With TASK, we obtain for V_O–H complex near the a-Al2O3/a-SiO2 interface (1.2 Å from interface 1 on the amorphous Al2O3 side) (remark: one site in one model; one charge is only metastable; the glass itself may hold the carrier; the passivant doesn't stay bonded at the defect; its depth differs with its charge; the same calculation in HSE06 missed its lab check) a transition level above valence band of amorphous Al2O3 (+2/+1) of -0.46 eV.